Compound & Space group & Functional & Formation energy [eV per atom] \\
\hline
Ca$_3$Ti$_3$Cu$_4$ & Pmmn & DFT (r2SCAN) & -0.1 \\
NaBi2InSe4 & R-3m & r²SCAN+rVV10 & -0.6 \\